{"compound": "amorphous Si0.65Y0.27Al0.08OxNy (N/(N+O) = 0.2)", "method": "r2SCAN+rVV10", "remark": "a learned potential made the glass", "mean Z*_Al [e]": 2.80, "mean Z*_N [e]": -2.23, "mean Z*_O [e]": -1.93, "mean Z*_Si [e]": 3.23, "mean Z*_Y [e]": 3.64}